- Al2 N3 Sc1 [Pmn21]: an optimally tuned hybrid calculated band gap 4.2 eV
- LiAl [Pmma]: DFT (r2SCAN) calculated band gap 0.0 eV [experiment: LiAl (NaTl type, Fd-3m): band gap 0 eV (metallic, no gap)]
- Br3 Cl9 Cs4 Sn2 [Amm2]: G0W0 with spin-orbit coupling calculated band gap 4.8 eV
- F1 Mg7 Na1 O9 V2 [P4/mmm]: hybrid DFT (HSE06) calculated band gap 2.2 eV